Calculated properties

With r2SCAN+rVV10, we obtain for intermetallic Ca4Pt (Cmce) a reflectance (450 nm) of 61 %, a reflectance (550 nm) of 66 %, a reflectance (633 nm) of 69 % and a reflectance (650 nm) of 69 %. Calculations on intermetallic RhGaAl4 (I41/amd) with r2SCAN yield a reflectance (450 nm) of 54 %, a reflectance (550 nm) of 43 %, a reflectance (633 nm) of 44 % and a reflectance (650 nm) of 46 %. Calculations on Ti2Si3 (titanium silicide) (Fmmm) with r2SCAN yield a reflectance (450 nm) of 46 %, a reflectance (550 nm) of 48 %, a reflectance (633 nm) of 51 % and a reflectance (650 nm) of 51 %. With r2SCAN, we obtain for Ru2CrGe (P4/mmm) a reflectance (450 nm) of 52 %, a reflectance (550 nm) of 54 %, a reflectance (633 nm) of 58 % and a reflectance (650 nm) of 59 %. Calculations on AgCuIrMg3Y3 (P-6) with r2SCAN yield a reflectance (450 nm) of 54 %, a reflectance (550 nm) of 55 %, a reflectance (633 nm) of 62 % and a reflectance (650 nm) of 61 %. With r2SCAN, we obtain for Mo2Ni6Ir (Fmmm) a reflectance (450 nm) of 66 %, a reflectance (550 nm) of 65 %, a reflectance (633 nm) of 64 % and a reflectance (650 nm) of 64 %. With r2SCAN, we obtain for SmCH (C2/m) a reflectance (450 nm) of 44 %, a reflectance (550 nm) of 49 %, a reflectance (633 nm) of 49 % and a reflectance (650 nm) of 49 %. Calculations on Ba2Sr2Pt (P4/mmm) with r2SCAN yield a reflectance (450 nm) of 24 %, a reflectance (550 nm) of 58 %, a reflectance (633 nm) of 66 % and a reflectance (650 nm) of 65 %. Calculations on Ta2RuB2 (tantalum ruthenium boride) (P4/mbm) with r2SCAN yield a reflectance (450 nm) of 47 %, a reflectance (550 nm) of 54 %, a reflectance (633 nm) of 56 % and a reflectance (650 nm) of 57 %. With r2SCAN, we obtain for Y2RuIn (P4/mmm) a reflectance (450 nm) of 49 %, a reflectance (550 nm) of 50 %, a reflectance (633 nm) of 51 % and a reflectance (650 nm) of 52 %. Calculations on intermetallic Y3MgAl2 (P-3m1) with r2SCAN yield a reflectance (450 nm) of 58 %, a reflectance (550 nm) of 58 %, a reflectance (633 nm) of 58 % and a reflectance (650 nm) of 58 %. With r2SCAN, we obtain for intermetallic Ti2PdAu (P4/mmm) a reflectance (450 nm) of 48 %, a reflectance (550 nm) of 48 %, a reflectance (633 nm) of 53 % and a reflectance (650 nm) of 55 %.